With DFT (PBE), we obtain for Ce2Si3B (P6/mmm, no. 191) a mass density of 5.79 g/cm^3, an energy relative to competing phases of 33 meV per atom, a cohesive energy of 5.40 eV per atom and a total density of states (TDOS) at EF of 0.94 per eV per atom.
With r2SCAN meta-GGA, we obtain for YPd2Tl (Fm-3m) a mass density of 10.70 g/cm^3, an energy relative to competing phases of 26 meV per atom, a cohesive energy of 4.29 eV per atom and a total density of states (TDOS) at EF of 0.47 per eV per atom.